Crystal  Symmetry  Case  Functional  Bulk elastic modulus [GPa]  observed
ordered InSe0.25S0.75  P3m1  -  PBE+D3(BJ)  29  -
MgZnGe2O6  Pmc21  -  rigid-ion Morse (force field)  214  -
Co6PdGaN2 (cobalt palladium gallium nitride)  P4/mmm  -  MACE-MPA-0 (machine-learned potential)  222  -
Ta3Al5 intermetallic  Pmmm  -  PBEsol  150  -
Ni5In4Sn intermetallic  Cm  -  PET-OMat-S (machine-learned potential)  86  -
TaNbC (tantalum niobium carbide)  P3m1  -  PBE  240  -
ordered Ge0.75Si0.25  Cm  -  GFN1-xTB (tight binding)  73  -
CsRbHfCl6 (cesium rubidium hafnium chloride)  F-43m  -  PBE  9  -
PbCdSe2 (lead cadmium selenide)  R-3m  -  SevenNet-0 (machine-learned potential)  54  -
ordered SnS1.25Se0.75  Cm  -  PET-MAD-S 1.6 (machine-learned potential)  44  -
rock-salt ZnTe  Fm-3m  -  PET-OMat-S (machine-learned potential)  57  ZnTe (cubic ZnS type, F-43m): bulk modulus 51 GPa (mean cation polyhedral modulus, equals crystal's by symmetry)
CoAu2InBi intermetallic  P3m1  -  SevenNet-l3i5 (machine-learned potential)  37  -
ordered Sc0.75Ga0.25N  P4/mmm  -  r²SCAN  213  -
AuCuSnBi intermetallic  P3m1  -  PBE  73  -
SrAl2HfO6 (strontium aluminum hafnium oxide)  P4/mmm  -  SevenNet-l3i5 (machine-learned potential)  188  -
Co2AgAl intermetallic  P-6m2  -  SevenNet-0 (machine-learned potential)  117  -
SrPbSi2O6  P4/mmm  -  MACE-MPA-0 (machine-learned potential)  171  -
RuFeSi4 (ruthenium iron silicide)  R-3m  -  PET-OMat-S (machine-learned potential)  172  -
Ge-III  -  -  GFN1-xTB (tight binding)  59  bulk modulus 76 GPa (Ge-III, st12, pressure derivative fixed at 5, compression)
In3Ga  Cmmm  -  PBEsol  46  -
GaN  Fm-3m  on the lattice of ScN  PBEsol  88  GaN (NaCl type, Fm-3m): bulk modulus 208 GPa (high-pressure phase, equation-of-state fit, high-pressure X-ray diffraction)
LiCuCl2 (lithium copper chloride)  Pmn21  -  PET-OMAD-S (machine-learned potential)  38  -
Na3CaBiSe4 (sodium calcium bismuth selenide)  P-43m  -  PBEsol  33  -
GaInAsN  R3m  -  PET-MAD-S 1.6 (machine-learned potential)  78  -